When Ni2SiSe4 (Fd-3m) is calculated with DFT (r2SCAN), the density of states N(E) averaged over approximately EF ± 0.4 eV is 0.635 states/eV per atom.